When the aqueous equilibrium [Pt(NH3)(H2O)3]²⁺ + NH3 ⇌ [Pt(NH3)2(H2O)2]²⁺ + H2O is calculated with r2SCAN-D4/SMD//B3LYP-D4 with 12 explicit outer waters (remark: the same calculation in ωB97M-V/SMD missed its lab check; the method's mean absolute error on like measurements is 1.9 log units), the log K for binding at 25 °C is 10.1.
When gaseous MoOCl(OH)⁻ (doublet, anion of: chloro(hydroxo)oxomolybdenum) is calculated with B2GP-PLYP-D3(BJ)//ωB97X-D3(BJ), the electronic energy of the quartet relative to the doublet is 0.43 eV.